DFT results

At the rSCAN level, TaTiRu3Co3 (space group P4mm) shows a density of states within about 0.2 eV of the Fermi level of 1.106 states/eV per atom. According to r2SCAN meta-GGA, DyWO4 (space group Cmmm) has a largest spin moment on one atom of 4.838 μB. At the Stillinger-Weber (force field) level, Cd4S2SeTe (space group R3m) (+1.5% uniaxial strain along [1-100], other dimensions held) (remark: without LO-TO splitting) shows a top optical phonon of 357 cm-1. At the HSE06+BSE level, RbS4TlY2 (space group P-6m2) (on the lattice of RbY2TlSe4) shows a refractive index at 589 nm with excitons of 2.623. According to HSE06 hybrid DFT, AlLaSe2 (space group Pmn21) has a computed smallest direct gap of 1.966 eV, a hole mass (harmonic mean over directions) of 0.402 m_e, a shear modulus (Hill average) of 39.80 GPa, a Young's modulus (Hill average) of 96.31 GPa, a Poisson's ratio (Hill average) of 0.210 and a longitudinal speed of sound in a polycrystal of 4.419 km/s. According to r2SCAN meta-GGA, Y4GaN5 (space group Immm) has a density of 5.985 g/cm³, a mean distance to the nearest neighbour of 2.343 Å, a lattice constant a of 3.377 Å, a lattice constant b of 4.858 Å, a lattice constant c of 16.76 Å and a mean distance from the Y site to its 6 nearest neighbours of 2.414 Å. At the DFT (PBEsol) level, RbYSeTe (space group R3m) shows a static permittivity of 13.0. At the r2SCAN+D3(BJ)-ATM level, Ca3LuRh6Y2 (space group Cmmm) shows a density of states within about 0.4 eV of the Fermi level of 0.371 states/eV per atom and an energy of mixing from CaYRh2 and CaLuRh2 in the P4/mmm structure of 1.686 meV/atom. According to DFT-LDA, CaPb2SnTe4 (space group P4/mmm) (-2.4% biaxial strain in the (001) plane) has a volume of 30.0 Å³/atom. According to MACE-MPA-0 (machine-learned potential), Ag3AuInLa (space group R3m) has a bulk modulus of 72 GPa. According to r2SCAN meta-GGA, Si3Sn (space group Pmma) (-3% uniaxial strain along [001], other dimensions held) has a density of states within about 0.2 eV of the Fermi level of 0.097 states/eV per atom, an energy relative to the unstrained cell of 8.866 meV/atom and a uniaxial stress, positive in tension of -4.099 GPa. At the DFT (PBEsol) level, Ga3PAsSb (space group Imm2) shows a computed smallest direct gap of 0.261 eV. At the PET-OMat-S (machine-learned potential) level, HfPt4Ta (space group Pmmm) shows a volume of 16.9 Å³/atom. At the HSE06 hybrid DFT level, BiBr6CsSr (space group P312) (+1.6% biaxial strain in the (11-20) plane, other dimensions held) shows a computed smallest direct gap of 4.528 eV. At the r2SCAN meta-GGA level, Rb2PdF5 (space group P4/mmm) shows a density of states within about 0.2 eV of the Fermi level of 0.068 states/eV per atom. At the BEEF-vdW level, Zr2AlC (space group C2/m) shows a density of states within about 0.4 eV of the Fermi level of 0.414 states/eV per atom.